{"formula": "Cs3KNa2Bi2", "sg": "P3m1", "xc": "r²SCAN+rVV10", "E_hull [meV atom⁻¹]": 16, "atomisation energy per atom [eV atom⁻¹]": 1.85, "density [g/cm^3]": 4.18, "E_form (SOC) [eV atom⁻¹]": -0.513}
{"formula": "ZrTiNb", "sg": "C2/m", "xc": "DFT-r2SCAN", "Zr 4d orbital occupancy per atom": 3.1, "occupied Zr 4d band center relative to the Fermi level [eV]": -1.55, "Ti 3d orbital occupancy per atom": 2.8, "occupied Ti 3d band center relative to the Fermi level [eV]": -1.25, "Nb 4d orbital occupancy per atom": 4.4, "occupied Nb 4d band center relative to the Fermi level [eV]": -1.50}